DFT results

## Ca2Ag4Ga3Sn (P-4m2)
r2SCAN results
first-neighbor distance r(Ag–Ga): 2.51 Å
first-neighbor distance r(Ag–Sn): 2.75 Å
first-neighbor distance r(Ca–Ag): 3.35 Å

## brownmillerite Sr2In2O5
r2SCAN results
elastic stiffness constant C11: 161 GPa
elastic stiffness constant C12: 91.2 GPa
elastic stiffness constant C13: 75.9 GPa
elastic stiffness constant C22: 185 GPa
elastic stiffness constant C23: 71.7 GPa
elastic stiffness constant C33: 174 GPa

## Y2Pt4InAl3 (P-4m2)
r2SCAN results
first-neighbor distance r(Pt–Al): 2.42 Å
first-neighbor distance r(Pt–In): 2.67 Å
first-neighbor distance r(Y–Pt): 3.13 Å

## Fe3Au2 (I4/mmm)
r2SCAN results
Bader volume averaged over Fe sites: 11.5 Å3
Bader volume averaged over Au sites: 18.5 Å3

## C14H16AuS6 (P-1)
r2SCAN+rVV10 results
elastic stiffness constant C45: 0.3 GPa
elastic stiffness constant C46: -1.4 GPa
elastic stiffness constant C56: -0.2 GPa

## AuZnBi (R-3m)
r2SCAN+rVV10 results
width of the photon-energy range with hyperbolic dispersion: 0.00 eV
⟨ε2^inter⟩ (800–2500 nm): 40

## Y2MgIn9 (P4/mmm)
r2SCAN results
unscreened plasma frequency: 5.90 eV
√⟨v_F²⟩: 8.66 ×10⁵ m/s
product of resistivity and mean free path: 12.9 ×10⁻¹⁶ Ω m²
smallest principal plasma frequency: 5.73 eV
maximum plasma energy ħω_p: 5.98 eV
ρ × λ (best axis): 12.9 ×10⁻¹⁶ Ω m²

## HfVF6 (Fm-3m)
r2SCAN+U results
mean atoms-in-molecules (AIM) charge on Hf: 2.93 e
mean atoms-in-molecules (AIM) charge on V: 1.69 e
mean atoms-in-molecules (AIM) charge on F: -0.77 e

## CaBi2O4 (R-3m)
r2SCAN+rVV10 shifted to the HSE06 gap results
photon energy hν at the 1 per micron onset of direct absorption: 3.48 eV
calculated onset–gap separation (E_onset − E_gap): 0.27 eV
photon energy hν at the 10 per micron onset of direct absorption: 3.59 eV
direct optical absorption coefficient α at λ = 589 nm: 0.00 per μm
maximum theoretical PV efficiency for a 0.5-micrometer-thick absorber (direct absorption only): 1.2 %

## ScTaIr2Sb2 (Pmn21)
r2SCAN results
Sc 3d orbital occupancy per atom: 1.9
occupied Sc 3d band center relative to the valence band maximum: -2.17 eV
Ta 5d orbital occupancy per atom: 3.9
occupied Ta 5d band center relative to the valence band maximum: -2.95 eV
Ir 5d orbital occupancy per atom: 8.1
occupied Ir 5d band center relative to the valence band maximum: -3.33 eV

## Ca2Cu3Ga4 (Fmmm)
r2SCAN results
unscreened free-carrier plasma energy ħω_p: 5.34 eV
smallest principal Drude plasma energy ħω_p: 5.21 eV
position of the lowest plasmon resonance: 12.97 eV
−ε′/ε″ (633 nm): 0.92
solar absorptance of an opaque sample: 29 %
visible transmittance T_vis at a film thickness of 10 nm: 26 %

## YScPdZn (P4mm)
r2SCAN results
Bader volume averaged over Y sites: 16.6 Å3
Bader volume averaged over Sc sites: 11.6 Å3
Bader volume averaged over Pd sites: 27.1 Å3
Bader volume averaged over Zn sites: 24.8 Å3